Calculated properties

| Crystal | Symmetry | System | Functional | Remark | Result |
|---|---|---|---|---|---|
| tantalum nitride (TaN) | P$\bar{6}$2m | B bound to the N vacancy, B in 5-fold Ta coordination | PBEsol on rescaled r²SCAN geometries | not checked against measurements | binding energy of interstitial B to the vacancy (positive if they attract, without zero-point energy) 4.49 eV; binding energy of interstitial B to the vacancy (positive if they attract, with zero-point energy from r2SCAN) 4.48 eV |
| tungsten carbide (WC) | P$\bar{6}$m2 | B bound to the W vacancy, B in 2-fold C coordination | r2SCAN meta-GGA | not checked against measurements | binding energy of interstitial B to the vacancy (positive if they attract, without zero-point energy) 1.85 eV; binding energy of interstitial B to the vacancy (positive if they attract, with zero-point energy) 1.87 eV |